DFT results

compound & space group & system & theory & remark & result \\
\hline
MgO & No. 136 & -1% [110] uniaxial strain & SCAN+rVV10 & - & E$_{strain}$ 0.872 meV per atom; applied uniaxial stress (σ > 0 for tension) -1.388 GPa \\
CaCuTeF & No. 129 & +1.5% (001) biaxial strain, out-of-plane dimension fixed & vdW-DF3-opt2 & - & E$_{strain}$ 3.058 meV per atom; average in-plane stress (σ$_{xx}$ + σ$_{yy}$)/2 (tensile > 0) 2.127 GPa \\
SnGe$_{5}$N$_{8}$ & No. 216 & under biaxial strain of +1.6% in the (001) plane & PET-MAD-S 1.6 (machine-learned potential) & - & E$_{strain}$ 5.258 meV per atom; average in-plane stress (σ$_{xx}$ + σ$_{yy}$)/2 (tensile > 0) 4.956 GPa \\
PbCdSn$_{2}$Se$_{4}$ & No. 47 & shear strain of +3.38% between the [100] and [010] directions & sX-LDA & - & E$_{strain}$ 1.626 meV per atom; τ 0.603 GPa \\
Zn3S2Te & P3m1 & -1.5% biaxial strain in the (0001) plane & DFT (PBEsol) & - & E$_{strain}$ 4.994 meV per atom; average in-plane stress (σ$_{xx}$ + σ$_{yy}$)/2 (tensile > 0) -2.070 GPa \\
Al$_{2}$BP$_{3}$ & No. 119 & shear strain of +2.25% between the [110] and [001] directions & MACE-MPA-0+D3(BJ) (machine-learned potential) & - & E$_{strain}$ 1.569 meV per atom; τ 1.321 GPa \\
In$_{5}$GaAs$_{2}$Sb$_{4}$ & No. 5 & under biaxial strain of +4.5% in the (001) plane & PET-OMAD-S (machine-learned potential) & - & E$_{strain}$ 26.16 meV per atom; average in-plane stress (σ$_{xx}$ + σ$_{yy}$)/2 (tensile > 0) 2.848 GPa \\
In$_{2}$Ga$_{3}$As$_{2}$Sb$_{3}$ & No. 160 & under biaxial strain of +1% in the (10-10) plane & HSE06 hybrid DFT & - & E$_{strain}$ 2.044 meV per atom; average in-plane stress (σ$_{xx}$ + σ$_{yy}$)/2 (tensile > 0) 1.092 GPa \\
Ga$_{3}$Al$_{3}$P$_{2}$Sb$_{4}$ & No. 156 & +0.75% [11-20] uniaxial strain & PET-OMat-S (machine-learned potential) & - & E$_{strain}$ 0.311 meV per atom; applied uniaxial stress (σ > 0 for tension) 0.536 GPa \\
Ag$_{2}$Rh$_{5}$ & No. 139 & uniaxial ε_[001] = +3%, ε$_{⊥}$ = 0 & PET-OMat-S (machine-learned potential) & - & E$_{strain}$ 8.955 meV per atom; applied uniaxial stress (σ > 0 for tension) 6.085 GPa \\
Rb2NaInF6 & I4/m & +2.4% biaxial strain in the (110) plane & r2SCAN meta-GGA & doubtful & E$_{strain}$ 5.099 meV per atom; average in-plane stress (σ$_{xx}$ + σ$_{yy}$)/2 (tensile > 0) 1.964 GPa \\
wurtzite ZnO & No. 186 & under biaxial strain of +2.4% in the (10-10) plane & MACE-MPA-0 (machine-learned potential) & - & E$_{strain}$ 7.894 meV per atom; average in-plane stress (σ$_{xx}$ + σ$_{yy}$)/2 (tensile > 0) 4.230 GPa \\